Simulation summary

Calculations on α-PbO2-type germanium(IV) oxide with r2SCAN meta-GGA yield a shear modulus (VRH average) of 148.5 GPa, a Hill-averaged Young's modulus of 374.8 GPa, a Poisson's ratio (Hill) of 0.262, a vL (polycrystal) of 8.521 km s⁻¹ and a S-wave velocity of the polycrystalline material of 4.837 km s⁻¹. Experiment gives GeO2 (amorphous) a Poisson's ratio of 0.21. Experiment gives GeO2 (amorphous, vitreous) a Young's modulus of 43.3 GPa (298 K). Experiment gives GeO2 (rutile structure, P42/mnm) a shear modulus of 150.8 GPa (298 K, isotropic average). Experiment gives GeO2 (rutile, P42/mnm) a longitudinal speed of sound of 8.56 km/s (298 K) and a transverse speed of sound of 4.9 km/s (298 K).